| Formula | Space group | System | Functional | Remark | Result |
|---|---|---|---|---|---|
| CaZnGe | P4/nmm, no. 129 | - | DFT (r2SCAN) | without LO-TO splitting | highest-frequency Γ mode without LO–TO splitting 206 cm⁻¹ |
| MoPtNi2 | I-4m2, no. 119 | - | DFT-PBEsol | - | volume 12.7 A^3/atom |
| La2GaZn2Ge | P-6m2, no. 187 | - | PET-OMat-S (machine-learned potential) | without LO-TO splitting | highest-frequency Γ mode without LO–TO splitting 223 cm⁻¹ |
| VTaMoRu | P4mm, no. 99 | - | DFT (r2SCAN) | - | near-Fermi-level density of states (DOS, window half-width ≈ 0.2 eV) 0.374 states/eV per atom; mean carrier speed at the Fermi energy 3.977 10⁵ m/s; ħω_p (directional average) 4.250 eV; basal-plane Drude plasma energy ħω_p 4.268 eV; free-carrier plasma energy in the c direction 4.214 eV; (ρλ)_avg over directions 15.82 10⁻¹⁶ Ω m² |
| InBiS2 | C2/m, no. 12 | - | HLE17 | - | near-Fermi-level density of states (DOS, window half-width ≈ 0.4 eV) 0.145 states/eV per atom |
| CaInAl | P-62m, no. 189 | - | DFT-PBEsol | doubtful | near-Fermi-level density of states (DOS, window half-width ≈ 0.2 eV) 0.391 states/eV per atom |
| V6CO2 | P-31m | on the lattice of Ti6CO2 | PBEsol+DMFT | - | max. long-lived d moment (PM state) 0.396 μ_B; maximum instantaneous local moment of a d shell 1.969 μ_B; m*/m_band 1.560 |
| W2Ag2CuAl3 | P4mm, no. 99 | - | hybrid DFT (HSE06) | - | ΔEf 0.32 eV per atom |
| Pb2ZnSeTe2 | I-4m2, no. 119 | - | DFT (LDA) | - | frequency of the lowest Γ-point optical mode (negative values denote imaginary frequencies) -35.67 cm⁻¹ |
| ZnAlSbTe | R3m | - | TASK | - | theoretical energy gap 2.30 eV |
| SrPt2Cu3 | P6/mmm, no. 191 | - | SevenNet-l3i5 (machine-learned potential) | - | arithmetic mean of the Voigt and Reuss shear moduli 41.56 GPa; Young's modulus E in the Hill approximation 110.8 GPa; c11 140.8 GPa; c12 81.44 GPa; c13 89.26 GPa; c33 217.1 GPa |
| InZr2N3 | C2/m, no. 12 | - | HISS | - | theoretical energy gap 0.00 eV |
| Ga4AlSb5 | Imm2 | - | MACE-MPA-0 (machine-learned potential) | - | elastic Debye temperature θD 239.6 K |
| Zr2VC | P-6m2 | - | DFT-PBEsol | - | ΔEf -0.30 eV per atom |
| FeNi2HgN | P4/mmm, no. 123 | - | PBEsol+SOC | - | near-Fermi-level density of states (DOS, window half-width ≈ 0.2 eV) 0.905 states/eV per atom; maximum local spin moment 2.239 μ_B; maximum absolute m_orb over all atomic sites 0.072 μ_B |
| Sr2RuRhSi2 | P-4m2, no. 115 | - | DFT-PBEsol | - | (ρλ)_ab 21.01 10⁻¹⁶ Ω m²; ρλ along the c-axis 17.82 10⁻¹⁶ Ω m²; Poisson's ratio (Voigt–Reuss–Hill average) 0.164; longitudinal acoustic velocity (polycrystalline average) 3.857 km s⁻¹; vt (polycrystal) 2.445 km s⁻¹; elastic Debye temperature θD 283.7 K |
| KLi2SbSeS3 | Cm, no. 8 | - | DFT-PBEsol | - | hole effective mass (harmonic mean over directions) 1.284 m₀; arithmetic mean of the Voigt and Reuss shear moduli 13.32 GPa; Young's modulus E in the Hill approximation 34.05 GPa; max. Γ phonon freq. (computed cell) 368.8 cm⁻¹; mixing enthalpy with respect to I-42m KLi2SbSe4 and I-42m KLi2SbS4 2.351 meV/atom; Poisson's ratio (Voigt–Reuss–Hill average) 0.278 |
| Ti5CuAl4 | P4/mmm, no. 123 | - | PET-OMat-S (machine-learned potential) | - | ΔEf -0.35 eV per atom |
| Fe3GaSi2 | P6/mmm, no. 191 | - | DFT-PBEsol | - | near-Fermi-level density of states (DOS, window half-width ≈ 0.4 eV) 0.522 states/eV per atom; arithmetic mean of the Voigt and Reuss shear moduli 104.4 GPa; Young's modulus E in the Hill approximation 262.1 GPa; c11 340.4 GPa; c12 129.1 GPa; c13 86.13 GPa |
| ordered Mg0.25Hg0.75Te | P-43m, no. 215 | - | hybrid DFT (HSE06) | - | max. Γ phonon freq. (computed cell) 241.5 cm⁻¹ |
| Rb2Sc2F4BrCl3 | I4mm, no. 107 | - | DFT (r2SCAN) | - | ρ_calc 3.046 g cm⁻³; nearest-neighbor distance averaged over all atoms 2.412 angstrom; cell length a 5.731 angstrom; c-axis length 17.36 angstrom; mean Cl NN distance 2.497 angstrom; mean Br NN distance 2.644 angstrom |
| ordered Mg0.5Cd0.5Se | P1, no. 1 | - | DFT-PBEsol | doubtful | mean high-frequency relative permittivity 6.396; zero-frequency electronic refractive index (directional average) 2.529 |
| Lu5YO9 | P3m1, no. 156 | - | DFT (r2SCAN) | - | theoretical minimum direct energy gap 4.608 eV |
| LaY2Sn | P4mm, no. 99 | - | DFT-PBEsol | - | near-Fermi-level density of states (DOS, window half-width ≈ 0.2 eV) 1.090 states/eV per atom; mean carrier speed at the Fermi energy 2.803 10⁵ m/s; arithmetic mean of the Voigt and Reuss shear moduli 24.63 GPa; Young's modulus E in the Hill approximation 63.59 GPa; ħω_p (directional average) 3.247 eV; basal-plane Drude plasma energy ħω_p 3.013 eV |
| Li2SiS3 | Cc, no. 9 | - | r²SCAN+D3(BJ) | - | ΔEf -1.27 eV per atom |
| EuMoCoP2 | I-4m2, no. 119 | - | DFT-PBEsol | without LO-TO splitting | highest-frequency Γ mode without LO–TO splitting 440 cm⁻¹ |
| Be2Cd2S3Te | R3m, no. 160 | - | DFT-PBEsol | without LO-TO splitting | highest-frequency Γ mode without LO–TO splitting 605 cm⁻¹ |
| IrSnTe4 | C2/m, no. 12 | +4.5% uniaxial strain along [001] | rev-vdW-DF2 | - | near-Fermi-level density of states (DOS, window half-width ≈ 0.2 eV) 0.469 states/eV per atom |
| CsTiO6I | P312, no. 149 | -1% biaxial strain in the (0001) plane | DFT (r2SCAN) | - | out-of-plane strain ε⊥ for the (0001) orientation 0.657 % |
| TiRhSn | P63/mmc, no. 194 | - | PET-OMAD-S (machine-learned potential) | - | c44 18.34 GPa; Poisson's ratio (Voigt–Reuss–Hill average) 0.383; longitudinal acoustic velocity (polycrystalline average) 4.837 km s⁻¹; vt (polycrystal) 2.109 km s⁻¹; elastic Debye temperature θD 279.3 K |
| YScPt | P4/nmm | - | AM05 | - | near-Fermi-level density of states (DOS, window half-width ≈ 0.2 eV) 1.642 states/eV per atom |
| HfTeH2 | R3m, no. 160 | - | HISS | - | c13 35.23 GPa; c33 216.4 GPa; c44 49.89 GPa; Poisson's ratio (Voigt–Reuss–Hill average) 0.224; longitudinal acoustic velocity (polycrystalline average) 4.518 km s⁻¹; vt (polycrystal) 2.695 km s⁻¹ |